Computed values

NaVSi2O6 in C2/c, (110) surface / r²SCAN+U / E_ads(H2O) on a metal or metalloid ion -1.13 eV / E_ads(NH3) on a metal or metalloid ion -1.17 eV / ΔΔE_ads(H2O − NH3) at a metal/metalloid ion site 0.03 eV
Ag4TeO5 in C2/c, (100) slab / r2SCAN meta-GGA / E_ads(H2O) on a metal or metalloid ion -0.75 eV / E_ads(NH3) on a metal or metalloid ion -0.97 eV / ΔΔE_ads(H2O − NH3) at a metal/metalloid ion site 0.22 eV
V3KO7 in C2/m, (001) slab / r²SCAN+U / E_ads(H2O) on a metal or metalloid ion -0.89 eV / E_ads(NH3) on a metal or metalloid ion -0.65 eV / ΔΔE_ads(H2O − NH3) at a metal/metalloid ion site -0.24 eV
double perovskite WNiBa2O6, (111) slab / r²SCAN+U (remark: with the H2O split) / E_ads(H2O) on a metal or metalloid ion -1.62 eV / ΔΔE_ads(CO − H2O) at a metal/metalloid ion site 1.05 eV
Sr6GeO8 in Fm-3m, (100) slab / r2SCAN meta-GGA (remark: with the H2O split) / E_ads(H2O) on a metal or metalloid ion -1.84 eV
W3V5O20 in P1, (100) slab / r²SCAN+U / E_ads(H2O) on a metal or metalloid ion -1.12 eV / E_ads(CO) on a metal or metalloid ion -0.46 eV / ΔΔE_ads(CO − H2O) at a metal/metalloid ion site 0.66 eV
Fe2GaO5B in Pbam, (001) slab / r²SCAN+U / E_ads(H2O) on a metal or metalloid ion -0.82 eV / E_ads(NH3) on a metal or metalloid ion -1.07 eV / ΔΔE_ads(H2O − NH3) at a metal/metalloid ion site 0.25 eV
weberite-type U2Ba2O7, (001) slab / r2SCAN meta-GGA (remark: with the H2O split) / E_ads(H2O) on a metal or metalloid ion -2.54 eV
FeMnY2O6 in P21/c, (001) slab, on: cation / r²SCAN+U (remark: with the H2O split) / E_ads(H2O) on a metal or metalloid ion -2.05 eV / ΔΔE_ads(H2O − NH3) at a metal/metalloid ion site -0.88 eV
SnHf3O8 in P2, (111) slab / r2SCAN meta-GGA (remark: with the H2O split) / E_ads(H2O) on a metal or metalloid ion -2.14 eV / ΔΔE_ads(H2O − NH3) at a metal/metalloid ion site -0.16 eV
TiVO4 in C2221, (101) surface, on: cation, u: V 3.5 / r²SCAN+U with 3.5 eV on V (remark: with the H2O split) / E_ads(H2O) on a metal or metalloid ion -0.86 eV / ΔΔE_ads(H2O − NH3) at a metal/metalloid ion site 0.19 eV
Mn3WO6 in R-3, (01-12) surface, on: cation / r²SCAN+U (remark: with the H2O split) / E_ads(H2O) on a metal or metalloid ion -1.75 eV / ΔΔE_ads(H2O − NH3) at a metal/metalloid ion site -0.48 eV
VMg2O3 in P-3m1, (10-12) slab / r²SCAN+U / E_ads(H2O) on a metal or metalloid ion -0.70 eV / E_ads(CO) on a metal or metalloid ion -1.23 eV / ΔΔE_ads(CO − H2O) at a metal/metalloid ion site -0.53 eV
ScGdO3 in Pnma, (121) slab / r2SCAN meta-GGA (remark: with the H2O split) / E_ads(H2O) on a metal or metalloid ion -2.01 eV / ΔΔE_ads(H2O − NH3) at a metal/metalloid ion site -0.74 eV
Ba2VO4 in P21/c, (011) surface, on: cation, u: V 4 / r²SCAN+U with 4 eV on V (remark: with the H2O split) / E_ads(H2O) on a metal or metalloid ion -1.38 eV / ΔΔE_ads(CO − H2O) at a metal/metalloid ion site 1.13 eV
V2HfO6 in Pbcn, (110) slab, on: cation / r²SCAN+U / E_ads(H2O) on a metal or metalloid ion -1.41 eV / E_ads(NH3) on a metal or metalloid ion -1.61 eV / ΔΔE_ads(H2O − NH3) at a metal/metalloid ion site 0.19 eV